[HSE06] (11-20) NiCu₅ surface [P-3m1], 5.0 Å thick film (remark: doubtful: it includes the strain energy of another functional's geometry): surface energy = 1.55 J/m2
[vdW-DF2] Cd₂Hg₂SeTe₃ [P-4m2]: theoretical highest occupied to lowest unoccupied eigenvalue gap = 0.000 eV
[PBEsol] Ba₂Nb₅O₉ [P4/mmm], substitutional Cl on the O site (site 1 of 4), 1 out of 18: density of states within about 0.4 eV of the Fermi energy = 0.272 states/eV per atom
[PBEsol+DMFT] TaNi₅ [P2/m]: largest local d moment surviving at long times in the paramagnet = 0.107 Bohr magnetons, largest instantaneous d-shell magnetic moment = 1.030 Bohr magnetons, ratio of the quasiparticle effective mass to the band mass = 1.418